Simulation summary

V on Ni's site in amorphous Ni50Zr50, mean over sites by PBEsol on r²SCAN geometries (remark: the same calculation in r2SCAN missed its lab check; a learned potential made the glass; only 1 site gave a value; sites were chosen for an easy hop of the host's atom) => activation energy of the vacancy hop relative to Ni's own (barrier difference less binding) 0.11 eV
substitutional platinum on an nickel site in a-Ni50Zr50, mean across local environments, one per site by r2SCAN meta-GGA (remark: this method missed its lab check; a learned potential made the glass; only 2 sites gave a value; sites were chosen for an easy hop of the host's atom) => activation energy of the vacancy hop relative to Ni's own (barrier difference less binding) -0.18 eV